Simulation summary

| formula | symmetry | case | theory | remark | result |
|---|---|---|---|---|---|
| β-MoGe2 | I4/mmm | Mn substituting for Ge, 10% Mn | HSEsol | - | N(E) within ~0.4 eV of E_F 0.223 states/eV per atom; spin polarisation in the vicinity of the Fermi level 46.45 %; total spin moment per cell 3.316 Bohr magnetons; maximum spin magnetic moment on a single atom 4.150 Bohr magnetons |
| CuZnBi intermetallic | F-43m | (110)-oriented surface, 10.9 Å thin film | HSE06 | doubtful: it includes the strain energy of another functional's geometry | specific surface energy 0.54 J/m^2 |
| ScZrRuGa intermetallic | P4mm | Ti at the Sc position (TiSc), substitution level 1/8 | r2SCAN+SOC | - | N(E) within ~0.4 eV of E_F 0.407 states/eV per atom |
| Al2InNP2 (100) surface | I-4m2 | 9.4 Å thin film | HISS | - | E_vac − E_CBM 3.88 eV |
| PtZn3 intermetallic | - | slab model of the (100) surface, approximately 8 Å thick, with Co on the outermost Pt sites | r²SCAN | doubtful | work function 4.20 eV |
| Ba2Bi2S5 (barium bismuth sulfide) | C2/m | - | PBEsol | - | VRH shear modulus G 19.23 GPa; modulus of elasticity (Hill average) 51.36 GPa; Hill-averaged Poisson ratio 0.336; polycrystalline P-wave velocity 3.807 km s⁻¹; aggregate shear-wave velocity V_S 1.894 km s⁻¹ |
| ordered SnS0.75SeTe0.25 | Pm | neutral Sn vacancy (VSn) (next to 4 S and 2 Se), 24 atoms per supercell | r2SCAN+D3(BJ) | - | mean outward NN displacement Δr around the defect 0.116 angstrom; greatest distance moved by any host atom 1.451 angstrom |
| NaAgIn2Te4 (sodium silver indium telluride) | I-4 | Cd at the Ag position (CdAg), substitution level 1/4 | LDA | doubtful: it includes the strain energy of another functional's geometry | substitution energy 0.11 eV |